DFT results

Q: What does r2SCAN give for Y on Re's site in Re (space group P63/mmc)?
A: The Y Bader charge is 1.41 e, the local magnetic moment on Y is 0 μB, the relaxation volume is 9.7 Å3 and the d_min(Y-Re) is 2.86 Å.